First-principles data

Q: What does r2SCAN+rVV10 give for Cs₂BaPaSe₄ in P2/m, no. 10?
A: The effective electron mass in the b direction is 3.1 m₀, the electron effective mass along a direction 4° from [101] is 3.2 m₀ and the electron effective mass along a direction 2° from [101̄] is 9.8 m₀.

Task: estimate the r2SCAN+U result for Cs₂LiCoO₄ in Fddd, no. 70.
Answer: effective electron mass in the b direction 12 m₀ and me* along a 14 m₀

Q: What does r2SCAN give for Pr₃(BO₃)₂Cl₃ in P6₃/m, no. 176?
A: The conduction-band effective mass parallel to the ab plane is 9.0 m₀ and the conduction-band effective mass along c is 2.8 m₀.

Q: What does r2SCAN+rVV10 give for KTlIn₂Cl₈ in I4̄, no. 82?
A: The conduction-band effective mass parallel to the ab plane is 1.6 m₀ and the conduction-band effective mass along c is 4.9 m₀.

Q: What does r2SCAN give for Li₇PaO₆ in P1, no. 1?
A: The electron mass 17° off the a-axis is 31 m₀ and the effective electron mass at 16° to the b* axis is 42 m₀.

Task: estimate the r2SCAN result for CsAlMo2O8 in P-3m1.
Answer: conduction-band effective mass parallel to the ab plane 5.3 m₀ and conduction-band effective mass along c 4.8 m₀

Q: What does r2SCAN+U give for Cu3Co(OH)6Cl2 in P21?
A: The electron mass 15° off the a-axis is 6.4 m₀ and the me* (15° from c*) is 34 m₀.

Task: estimate the r2SCAN result for Li₄IrTcO₆ in C2, no. 5.
Answer: electron effective mass along a direction 6° from [101] 4.4 m₀, electron effective mass along a direction 6° from [101̄] 8.8 m₀ and effective electron mass in the b direction 14 m₀

Task: estimate the r2SCAN+rVV10 result for Cs₂Th₂S₅ in Cmce, no. 64.
Answer: conduction-band effective mass along c 0.53 m₀, effective electron mass in the b direction 0.56 m₀ and me* along a 4.5 m₀

Q: What does r2SCAN+rVV10 give for C₈H₅FO₄ in P2₁/m, no. 11?
A: The effective mass of electrons at an angle of 7° to the normal of the (100) plane is 2.5 m₀, the effective electron mass in the b direction is 3.1 m₀ and the electron m* at 7° relative to the c axis is 3.4 m₀.

Q: What does r2SCAN+U give for Bi₄Al₇CrO₁₈ in P2, no. 3?
A: The effective electron mass in the b direction is 0.49 m₀, the electron mass 4° off the a-axis is 0.51 m₀ and the me* (4° from c*) is 1.1 m₀.

Q: What does r2SCAN+rVV10 give for C₆H₅BrN₂ in P2₁/c, no. 14?
A: The electron m* at 6° relative to the c axis is 2.4 m₀, the effective mass of electrons at an angle of 6° to the normal of the (100) plane is 4.3 m₀ and the effective electron mass in the b direction is 9.7 m₀.

Q: What does r2SCAN+rVV10 give for orthorhombic CaCl2 in Pnnm?
A: The conduction-band effective mass along c is 0.62 m₀, the effective electron mass in the b direction is 1.3 m₀ and the me* along a is 1.3 m₀.

Task: estimate the r2SCAN result for Sr₄Zr₃O₁₀ in I4/mmm, no. 139.
Answer: conduction-band effective mass parallel to the ab plane 0.38 m₀ and conduction-band effective mass along c 38 m₀

Task: estimate the r2SCAN+rVV10 result for RbRaVS₄ in P2₁/m, no. 11.
Answer: effective electron mass in the b direction 1.5 m₀, me* (17° from c*) 3.5 m₀ and electron mass 17° off the a-axis 5.2 m₀

Q: What does r2SCAN+U give for calcium chromite (CaCr₂O₄) in Cmcm, no. 63?
A: The me* along a is 1.7 m₀, the effective electron mass in the b direction is 13 m₀ and the conduction-band effective mass along c is 16 m₀.

Task: estimate the r2SCAN result for MgAu₂F₁₂ in C2/c, no. 15.
Answer: effective mass of electrons at an angle of 5° to the normal of the (100) plane 2.9 m₀, electron m* at 5° relative to the c axis 6.3 m₀ and effective electron mass in the b direction 7.0 m₀

Q: What does r2SCAN give for CdZnGe₂As₄ in I4̄, no. 82?
A: The conduction-band effective mass parallel to the ab plane is 0.038 m₀ and the conduction-band effective mass along c is 0.033 m₀.

Task: estimate the r2SCAN result for Sr₂AlO₃F in P4/nmm, no. 129.
Answer: conduction-band effective mass parallel to the ab plane 0.51 m₀ and conduction-band effective mass along c 0.82 m₀

Task: estimate the r2SCAN+rVV10 result for RbLiCdS₂ in C2/m, no. 12.
Answer: effective electron mass in the b direction 0.23 m₀, conduction-band effective mass along the [101] axis 0.34 m₀ and electron effective mass along a direction 20° from [101̄] 0.39 m₀

Task: estimate the r2SCAN+U+rVV10 result for KBaFe₂Br₈ in P1, no. 1.
Answer: conduction-band effective mass at 2° to the b direction 6.9 m₀ and effective mass of electrons at an angle of 10° to the normal of the (100) plane 35 m₀

Q: What does r2SCAN+rVV10 give for PdC₁₀N₂H₈Br₂Cl₂ in P1̄, no. 2?
A: The conduction-band effective mass at 8° to the b direction is 8.4 m₀ and the me* (14° from c*) is 47 m₀.

Task: estimate the r2SCAN+rVV10 result for La₆IrCl₁₁ in C2/m, no. 12.
Answer: electron m* at 12° relative to the c axis 3.1 m₀, effective mass of electrons at an angle of 12° to the normal of the (100) plane 8.8 m₀ and effective electron mass in the b direction 18 m₀

Task: estimate the r2SCAN+rVV10 result for CH₆N₆O₅ in P1̄, no. 2.
Answer: electron effective mass along a direction 9° from [011̄] 8.6 m₀ and electron effective mass along a direction 2° from [011] 29 m₀